Computed values

We ran PET-OMat-S (machine-learned potential) on Si substituting for As (next to 6 Hf and 3 Ru) in Hf2Ru2AsP (P-6) (1 in 6) and found that its substitution energy is -0.35 eV.
When neutral v_Mo (site 1 of 2) in Mo3S8Ti (P-6m2) (36 atoms per supercell, pure elements as reference) is calculated with DFT-LDA (remark: doubtful: it includes the strain energy of another functional's geometry), the formation energy is 7.16 eV.
We ran HSE on Hf substituting for Ti in ThTi2O6 (C2/c) (1 in 8) and found that its calculated widest gap near the Fermi level is 4.885 eV and its calculated gap between filled and empty levels is 4.885 eV.
We ran rev-vdW-DF2 on a two-dimensional (2D) nanosheet of O2PbSn (P4mm) (layer count 4) and found that its cleavage energy is 0.74 J/m2.
We ran GGA-PBE on the (110) surface of InBi (F-43m) (11.9 Å film) and found that its work function is 4.07 eV.
When a sheet of Ge4TeSe3 is calculated with DFT-LDA, the electron affinity is 3.53 eV.
When neutral Se_i in S3Se2Zn5 (Cm) (cell size N_atoms = 30) is calculated with HSE06@PBE, the calculated widest gap near the Fermi level is 2.338 eV and the calculated gap between filled and empty levels is 2.338 eV.
When AsCa4SbSe (P3m1) is calculated with SevenNet-0 (machine-learned potential), the highest zone-centre vibration of the computed cell is 207.6 cm⁻¹.
We ran GGA-PBEsol on a (010)-oriented surface of MgO4Zn3 (Amm2) (t_film = 7.8 Å) and found that its electron affinity is 5.88 eV.
When Ge_Al in Al2F8KRb (Cmmm) (1/4 substitution) is calculated with r²SCAN (remark: doubtful: it includes the strain energy of another functional's geometry), the substitution energy is 7.54 eV.
When a (10-10)-oriented surface of wurtzite magnesium telluride (P63mc) (t_film = 11.9 Å) is calculated with GGA-PBE, the calculated band gap is 2.66 eV. In the lab, bulk MgTe (β, wurtzite, P63mc) shows a band gap of 3.49 eV (direct).
We ran GGA-PBE on a (11-20)-oriented surface of AuInSb2 (R3m) (t_film = 4.5 Å) and found that its calculated band gap is 0.00 eV.
When a (100)-oriented surface of N5Ti4Zr (C2/m) (t_film = 13.1 Å) is calculated with GGA-PBEsol, the density of states within about 0.2 eV of the Fermi level is 0.369 states/eV per atom.
When Se_Cl (next to 3 Ca and 3 Sr) in BaCa2Cl2N2Sr (R3m) (1/8 substitution) is calculated with GGA-PBE, the lattice constant a is 3.839 Å, the lattice constant c is 42.25 Å, the mean distance from the doped site to its 6 nearest neighbours is 3.009 Å and the change in volume per atom is 0.591 %.
When P_As (next to 3 Ga and 3 Ti) in As3GaTi2 (P-6m2) (1/12 substitution) is calculated with r²SCAN, the lattice constant a is 3.639 Å, the lattice constant c is 9.581 Å, the mean distance from the doped site to its 6 nearest neighbours is 2.562 Å and the change in volume per atom is -5.725 %.
When orthorhombic NiGe (Pnma) is calculated with PET-OMat-S (machine-learned potential), the formation energy is -0.29 eV/atom.